ωB97M-V/SMD//B3LYP-D4 gives the cleavage of the Si-N bond in Si(NH2)2(OH)-NHSiH3 (Si3N4 cluster model) by aqueous F⁻ in the presence of NH4⁺ (3 more waters included explicitly, 1 mol dm⁻³ etchant with its components already associated, proceeds associatively) (remark: this method missed its lab check) a ΔE_elec of the reactant complex vs. separated reactants of -50.2 kJ mol⁻¹, a ΔE_elec of TS1 (Si-F formation) vs. separated reactants of -30.2 kJ mol⁻¹, an electronic energy of the first intermediate (adduct) relative to the separated reactants of -48.9 kJ mol⁻¹, an electronic energy of the second transition state (hydrogen transfer) with respect to the isolated reactants of -38.5 kJ mol⁻¹, an electronic energy change on forming the second intermediate (an adduct) from the isolated reactants of -84.5 kJ mol⁻¹ and an electronic energy of TS3 (H transfer) relative to the separated reactants of -63.0 kJ mol⁻¹.

ωB97X-D3(BJ) predicts that gaseous TiClBr2⁺ (singlet, cation of: dibromochlorotitanium) has a harmonic wavenumber of normal mode 1 of 6 in order of increasing frequency of 83 cm^-1, a harmonic wavenumber of normal mode 2 of 6 in order of increasing frequency of 101 cm^-1, a harmonic wavenumber of normal mode 3 of 6 in order of increasing frequency of 112 cm^-1, a harmonic wavenumber of normal mode 4 of 6 in order of increasing frequency of 364 cm^-1, a harmonic wavenumber of normal mode 5 of 6 in order of increasing frequency of 475 cm^-1 and a harmonic wavenumber of normal mode 6 of 6 in order of increasing frequency of 567 cm^-1.

one-shot HSE06 on r²SCAN+rVV10 orbitals and geometries gives a free-standing (-101) film of 8 cation layers cut from monoclinic (P21/c) HfO2 (with 1 HF taken up on each face per 35 Å² cell) (remark: not checked against measurements) an E_surf (mean of both faces, relative to the crystal and free HF at 0 K) of 0.32 J m⁻², an excess energy over the bulk monoclinic (P21/c) polymorph and free HF molecules at 0 K of 85.7 meV per cation and an adsorption energy per HF relative to the bare film (negative if favorable) of -2.503 eV.

transition-state theory on r²SCAN-D4//PBE0-D3(BJ) predicts that the gas-phase reaction Ti(iPr)Cl3 → TiHCl3 + propene (remark: not checked against measurements; the saddle lies below the separated products) has a decadic logarithm of k∞ in s⁻¹ at a temperature of 200 °C of -2.3, a decadic logarithm of k∞ in s⁻¹ at a temperature of 300 °C of 0.3 and a decadic logarithm of k∞ in s⁻¹ at a temperature of 400 °C of 2.2.

PBEsol + Boltzmann transport gives Al2CaZn2 [I4/mmm, #139] (remark: the same calculation in r2SCAN missed its lab check) an electron mean free path λ along a at 295 K, from the ρλ product and the phonon-limited resistivity of 14.7 nm, an electron mean free path in the c direction at 295 K, as the ρλ product over the electron-phonon resistivity of 12.1 nm, an a-axis electron mean free path at 295 K (current-weighted average) of 15.8 nm and an electron mean free path along [001], weighted by contribution to the current, at 295 K of 12.7 nm.

ωB97M-V/SMD//B3LYP-D4 with no outer waters gives aqueous [CrOF4(H2O)] (distorted octahedral, singlet) a Cr partial atomic charge (IAO) of 1.70 e, an average net charge per F ligand from IAO population analysis of -0.42 e, an IAO charge on the oxo ligand of -0.10 e, a sum of IAO atomic charges over the coordinated water molecule of 0.10 e and a most positive H atomic charge (IAO) of 0.428 e.

r²SCAN + T-matrix and Boltzmann transport gives interstitial H in zinc-blende AlAs [F-43m] (charge -1, no free-carrier scattering, 1e20 defects/cm³) (remark: this method missed its lab check on dopants that give free carriers; the defect's scattering is probably a little low) a phononic thermal conductivity kph at 200 K of 62.4 W m⁻¹ K⁻¹, a phononic thermal conductivity kph at 400 K of 35.3 W m⁻¹ K⁻¹ and a phononic thermal conductivity kph at 600 K of 25.1 W m⁻¹ K⁻¹.

r²SCAN+rVV10//rev-vdW-DF2 predicts that an adlayer of dmap on Si-terminated NiSi2(111) (1.15 nm² cell, dmap: 1-dimethylamino-2-propoxide) (remark: not checked against measurements) has an average formation energy ΔE_form per adsorbed species at 0.9 adsorbates/nm², with gaseous CH4, H2O, NH3 and H2 as references of 2.97 eV, an average formation energy ΔE_form per adsorbed species at 1.7 adsorbates/nm², with gaseous CH4, H2O, NH3 and H2 as references of 3.00 eV, an average formation energy ΔE_form per adsorbed species at 2.6 adsorbates/nm², with gaseous CH4, H2O, NH3 and H2 as references of 3.18 eV, an average formation energy ΔE_form per adsorbed species at 3.5 adsorbates/nm², with gaseous CH4, H2O, NH3 and H2 as references of 3.54 eV, an average formation energy ΔE_form per adsorbed species at 4.3 adsorbates/nm², with gaseous CH4, H2O, NH3 and H2 as references of 3.83 eV and an average formation energy ΔE_form per adsorbed species at 5.2 adsorbates/nm², with gaseous CH4, H2O, NH3 and H2 as references of 4.22 eV.